DFT results

Task: estimate the PBEsol result for a (010) slab of NiFeB (~8 Å slab cut parallel to {100} of the tetragonal parent structure, with Co occupying the outermost Fe sites).
Answer: net spin moment 0.64 μ_B/atom

Task: estimate the PBEsol result for CoRu (10-10) (P-3m1) (4.6 Å slab).
Answer: net spin moment 0.86 μ_B/atom